Calculated properties

InGaZnO4 in the amorphous phase, O vacancy holding one H (charge 0; as H on metal; the missing O was bonded to 1 In, 1 Ga and 1 Zn; nearest metals Ga at 1.8 Å, Zn at 2.1 Å, In at 2.5 Å, Zn at 2.7 Å and Zn at 3.2 Å) by r2SCAN (remark: not checked against measurements; a learned potential made the glass; it may ionize in a larger cell; this form is never the stable one in HSE06) → standard deviation of the whole ESR pattern from In, Ga and H hyperfine splittings 587.7 mT, standard deviation of the whole ESR pattern from In, Ga and H hyperfine splittings (without the nucleus that adds most) 28.8 mT, participation ratio of the spin (as a share of a cell of about 170 atoms) 0.040
hydroxylated monoclinic HfO2(-111), with 2.3 terminal OH, 2.3 bridging OH and 2.3 H2O per nm², reaction O-H* + SiMe3(NMe2) → O-SiMe3* + HNMe2 (first ligand exchange), 1.31 nm² cell by RPBE//r2SCAN+rVV10 (remark: not checked against measurements; the by-product is still bonded) → reaction energy (from the separated reactants to the adsorbed products, before desorption) 1.30 eV
alpha-quartz silica, point defect C_Si, charge +1, spin 1/2, about C1 symmetry, nucleus: Si with 4 O at 1.61 to 1.62 Å, 3.49 Å from the atom with the most spin by HSE06 → net spin on the atom (in its Voronoi cell) 0.000 electrons
Si(111), with one H on each top Si atom, etch step (*Si)SiH2(OH) → *Si(OH) + SiH2(g) (SiH2 leaving), 1.15 nm² cell by r2SCAN+rVV10 (remark: a structure isn't fully relaxed) → zero-point correction to the reaction energy (to the separated products) -0.18 eV